## Gd3InO6 (space group Ia-3), temperature: 300
Boltzmann equation in PET-OMat, on a structure that the potential relaxed and DFT didn't results
remark: without scattering by spins
κL along b at room temperature (BTE, MLIP): 6.02 W m⁻¹ K⁻¹
phonon thermal conductivity along the c axis at room temperature from the BTE with an ML potential: 6.02 W m⁻¹ K⁻¹

## Ca2BN (space group #14), temperature: 300
Boltzmann equation in PET-MAD, on a structure that the potential relaxed and DFT didn't results
remark: without scattering by electrons; metallic, and in good metals electrons carry most of the heat; the lattice part leaves out scattering by electrons, so may be too high
κL along b at room temperature (BTE, MLIP): 4.79 W m⁻¹ K⁻¹
phonon thermal conductivity along the c axis at room temperature from the BTE with an ML potential: 10.07 W m⁻¹ K⁻¹

## AgCdInPo3 (space group #8), temperature: 300
Boltzmann equation in PET-MAD, on a structure that the potential relaxed and DFT didn't results
remark: without scattering by electrons; metallic, and in good metals electrons carry most of the heat; the lattice part leaves out scattering by electrons, so may be too high
κL along b at room temperature (BTE, MLIP): 1.80 W m⁻¹ K⁻¹
phonon thermal conductivity along the c axis at room temperature from the BTE with an ML potential: 1.74 W m⁻¹ K⁻¹

## double perovskite Ba2CoReO6, temperature: 300
Boltzmann equation in PET-OMat, on a structure that the potential relaxed and DFT didn't results
remark: without scattering by spins
κL along b at room temperature (BTE, MLIP): 4.36 W m⁻¹ K⁻¹
phonon thermal conductivity along the c axis at room temperature from the BTE with an ML potential: 4.36 W m⁻¹ K⁻¹

## Mg3NiO4 (space group #221), temperature: 300
Boltzmann equation in PET-OMat, on a structure that the potential relaxed and DFT didn't results
remark: without scattering by spins
κL along b at room temperature (BTE, MLIP): 26.32 W m⁻¹ K⁻¹
phonon thermal conductivity along the c axis at room temperature from the BTE with an ML potential: 26.32 W m⁻¹ K⁻¹